We ran detailed balance with unit sticking on r2SCAN+rVV10//rev-vdW-DF2 on Ti(CH3CH(CH3)O)4 adsorbed on Ti5Si3(0001) with Si/Ti termination (remark: the same calculation in rev-vdW-DF2 missed its lab check on binding energies; run without spin, with rev-vdW-DF2's change with spin added) and found that its log10 of the thermal desorption rate constant k_des in s⁻¹ at 200 °C is -20.0, its log10 of the thermal desorption rate constant k_des in s⁻¹ at 300 °C is -12.6 and its log10 of the thermal desorption rate constant k_des in s⁻¹ at 400 °C is -7.4.

We ran detailed balance with unit sticking on r2SCAN+rVV10//rev-vdW-DF2 on Pt(111) with adsorbed PtI2 (remark: the same calculation in rev-vdW-DF2 missed its lab check on binding energies) and found that its log10 of the thermal desorption rate constant k_des in s⁻¹ at 200 °C is -34.7, its log10 of the thermal desorption rate constant k_des in s⁻¹ at 300 °C is -25.7 and its log10 of the thermal desorption rate constant k_des in s⁻¹ at 400 °C is -19.3.

When the SiH2Br2 adsorbate on a Sc/Si-terminated ScSi(010) slab (bulk axes c < a < b) is calculated with detailed balance with unit sticking on optB88-vdW//rev-vdW-DF2 (remark: the same calculation in rev-vdW-DF2 missed its lab check on binding energies; an adsorbate has partly split; some starts fell apart, so it may be short-lived), the log10 of the thermal desorption rate constant k_des in s⁻¹ at 200 °C is -18.7, the log10 of the thermal desorption rate constant k_des in s⁻¹ at 300 °C is -12.7 and the log10 of the thermal desorption rate constant k_des in s⁻¹ at 400 °C is -8.5.

When cyclo[CH(SiH3)CHCHCHCH] on the Si-terminated (021) surface of ZrSi2 (c < a < b setting) is calculated with detailed balance with unit sticking on r2SCAN+rVV10//rev-vdW-DF2 (remark: the same calculation in rev-vdW-DF2 missed its lab check on binding energies), the log10 of the thermal desorption rate constant k_des in s⁻¹ at 200 °C is 2.1, the log10 of the thermal desorption rate constant k_des in s⁻¹ at 300 °C is 4.9 and the log10 of the thermal desorption rate constant k_des in s⁻¹ at 400 °C is 6.8.

We ran detailed balance with unit sticking on rev-vdW-DF2 on C2H2 on a C54 TiSi2(131) surface terminated by both Si and Ti atoms (indexed with a < b < c) (remark: this method missed its lab check on binding energies) and found that its log10 of the thermal desorption rate constant k_des in s⁻¹ at 200 °C is -12.8, its log10 of the thermal desorption rate constant k_des in s⁻¹ at 300 °C is -7.6 and its log10 of the thermal desorption rate constant k_des in s⁻¹ at 400 °C is -3.9.

We ran detailed balance with unit sticking on r2SCAN+rVV10//rev-vdW-DF2 on Al(CH3O)I2 on Al-terminated ZrAl3(110) with the ZrAl₃-type (D0₂₃) structure (remark: the same calculation in rev-vdW-DF2 missed its lab check on binding energies) and found that its log10 of the thermal desorption rate constant k_des in s⁻¹ at 200 °C is -14.9, its log10 of the thermal desorption rate constant k_des in s⁻¹ at 300 °C is -9.1 and its log10 of the thermal desorption rate constant k_des in s⁻¹ at 400 °C is -5.1.

When CH3C(CH2)CH3 adsorbed on the Al-terminated Ni2Al3(10-11) surface is calculated with detailed balance with unit sticking on RPBE//rev-vdW-DF2 (remark: the same calculation in rev-vdW-DF2 missed its lab check on binding energies), the log10 of the thermal desorption rate constant k_des in s⁻¹ at 200 °C is 11.0, the log10 of the thermal desorption rate constant k_des in s⁻¹ at 300 °C is 12.1 and the log10 of the thermal desorption rate constant k_des in s⁻¹ at 400 °C is 12.9.

We ran detailed balance with unit sticking on RPBE//rev-vdW-DF2 on cyclo[CH2CH2CHCHCHCHCHCH] on the Al/Cu-terminated η2-CuAl(001) surface (b < c < a setting) (remark: the same calculation in rev-vdW-DF2 missed its lab check on binding energies) and found that its log10 of the thermal desorption rate constant k_des in s⁻¹ at 200 °C is 3.8, its log10 of the thermal desorption rate constant k_des in s⁻¹ at 300 °C is 6.4 and its log10 of the thermal desorption rate constant k_des in s⁻¹ at 400 °C is 8.1.

When Al(Me-amd)(C2H5)2/RuAl(110) (Al/Ru termination) (Me-amd: N,N'-dimethylacetamidinate) is calculated with detailed balance with unit sticking on optB88-vdW//rev-vdW-DF2 (remark: the same calculation in rev-vdW-DF2 missed its lab check on binding energies), the log10 of the thermal desorption rate constant k_des in s⁻¹ at 200 °C is -2.4, the log10 of the thermal desorption rate constant k_des in s⁻¹ at 300 °C is 1.8 and the log10 of the thermal desorption rate constant k_des in s⁻¹ at 400 °C is 4.8.

When HCHO on the (101) face of Al/Cu-terminated θ-CuAl2 is calculated with detailed balance with unit sticking on RPBE//rev-vdW-DF2 (remark: the same calculation in rev-vdW-DF2 missed its lab check on binding energies), the log10 of the thermal desorption rate constant k_des in s⁻¹ at 200 °C is 8.5, the log10 of the thermal desorption rate constant k_des in s⁻¹ at 300 °C is 10.0 and the log10 of the thermal desorption rate constant k_des in s⁻¹ at 400 °C is 11.0.

When HMe-amd adsorbed on Al-terminated NiAl(100) (HMe-amd: N,N'-dimethylacetamidine) is calculated with detailed balance with unit sticking on RPBE//rev-vdW-DF2 (remark: the same calculation in rev-vdW-DF2 missed its lab check on binding energies), the log10 of the thermal desorption rate constant k_des in s⁻¹ at 200 °C is 2.5, the log10 of the thermal desorption rate constant k_des in s⁻¹ at 300 °C is 5.6 and the log10 of the thermal desorption rate constant k_des in s⁻¹ at 400 °C is 7.7.

When Hacac adsorbed on Co/Si-terminated CoSi2(110) (Hacac: acetylacetone (enol)) is calculated with detailed balance with unit sticking on r2SCAN+rVV10//rev-vdW-DF2 (remark: the same calculation in rev-vdW-DF2 missed its lab check on binding energies), the log10 of the thermal desorption rate constant k_des in s⁻¹ at 200 °C is 0.1, the log10 of the thermal desorption rate constant k_des in s⁻¹ at 300 °C is 3.7 and the log10 of the thermal desorption rate constant k_des in s⁻¹ at 400 °C is 6.1.

We ran detailed balance with unit sticking on rev-vdW-DF2 on SiH3N(C(CH3)(NCH(CH3)2))(CH(CH3)2) on Cu(111) (remark: this method missed its lab check on binding energies; a lower, chelated state may have been missed) and found that its log10 of the thermal desorption rate constant k_des in s⁻¹ at 200 °C is 9.8, its log10 of the thermal desorption rate constant k_des in s⁻¹ at 300 °C is 11.5 and its log10 of the thermal desorption rate constant k_des in s⁻¹ at 400 °C is 12.6.

We ran detailed balance with unit sticking on optB88-vdW//rev-vdW-DF2 on AlCl adsorbed on Rh(100) (remark: the same calculation in rev-vdW-DF2 missed its lab check on binding energies) and found that its log10 of the thermal desorption rate constant k_des in s⁻¹ at 200 °C is -23.0, its log10 of the thermal desorption rate constant k_des in s⁻¹ at 300 °C is -16.3 and its log10 of the thermal desorption rate constant k_des in s⁻¹ at 400 °C is -11.6.

We ran detailed balance with unit sticking on r2SCAN+rVV10//rev-vdW-DF2 on HCHO adsorbed on the nitrogen-terminated (10-11) face of epsilon-phase TaN (remark: the same calculation in rev-vdW-DF2 missed its lab check on binding energies) and found that its log10 of the thermal desorption rate constant k_des in s⁻¹ at 200 °C is -19.5, its log10 of the thermal desorption rate constant k_des in s⁻¹ at 300 °C is -13.1 and its log10 of the thermal desorption rate constant k_des in s⁻¹ at 400 °C is -8.6.